With r2SCAN+D3(BJ), we obtain for a 2D form of 4H-lead(II) iodide (2 layers) an electron affinity of 3.7 eV. With rev-vdW-DF2, we obtain for the neutral Si vacancy (site 2 of 3) in ordered Ge0.625Si0.375 in P3m1, #156 (32-atom cell) a calculated gap between filled and empty levels of 0.000 eV. Calculations on WCr2P3 in P-6m2, #187 with PBEsol yield a density of states within about 0.4 eV of the Fermi level of 0.547 states/eV per atom. Calculations on ordered W0.25Mo0.75Te2 in Imm2, #44 with HSE06@PBE yield a calculated widest gap near the Fermi level of 1.138 eV and a calculated gap between filled and empty levels of 1.138 eV. With rev-vdW-DF2, we obtain for a sheet of Sn2Ge2Se3Te in Pm (1 layer) (remark: doubtful) an ionization energy of 4.4 eV. With PBEsol+D3(BJ), we obtain for CaMg2Bi2(0001) in P-3m1, #164 (7.6 Å film) an ionization energy of 3.9 eV. Calculations on ordered In0.25Ga0.75Te0.375Se0.625 in P3m1, #156 with revPBE+D3(BJ) (remark: doubtful: it includes the strain energy of another functional's geometry) yield a formation energy of -0.4 eV per atom. Calculations on silicon-I(110) (9.6 Å film, hydrogen-capped) with HSE06@PBE yield an electron affinity of 3.4 eV. Calculations on CdSnO2 in Cm with PBEsol yield a mean distance from Cd to its 4 nearest neighbours of 2.292 Å. Calculations on BN in F-43m with LDA yield a formation energy of -1.6 eV per atom. Experiment gives it a formation enthalpy of -266.8 kJ/mol (cubic (c-BN), 298 K, fluorine combustion calorimetry). With MACE-MPA-0 (machine-learned potential), we obtain for ordered Mg0.5Cd0.25Zn0.25S in Pm, #6 a bulk modulus of 57 GPa. Calculations on a 2D form of alpha-germanium monoselenide in Pnma, #62 (1 layer) with rev-vdW-DF2 yield a mean distance to the nearest neighbour of 2.542 Å, a height between the outermost atoms of 2.590 Å, a lattice constant a of 3.959 Å and a lattice constant b of 4.240 Å. With PBE, we obtain for AgCuCl2(11-20) in P3m1, #156 (3.9 Å film) a mean distance to the nearest neighbour of 2.278 Å, a distance between the film's outermost nuclei of 2.651 Å and a shortest distance between two atoms of 2.203 Å. With r2SCAN, we obtain for ordered Ge0.25Si0.75(010) in Pmc2_1, #26 (13.4 Å film, hydrogen-capped) an electron affinity of 3.6 eV. With PBE, we obtain for ordered AlP0.5As0.5 in Pm, #6 a calculated widest gap near the Fermi level of 1.383 eV and a calculated gap between filled and empty levels of 1.383 eV. With PBE+D3(BJ), we obtain for the neutral In vacancy in ordered In0.25Ga0.75Se in P2_1/m, #11 (32-atom cell) (remark: doubtful: the moment doesn't fit the electron count, so bands are partly filled on this k-mesh) a net spin moment of the cell of 0.565 μB and a largest spin moment on one atom of 0.116 μB.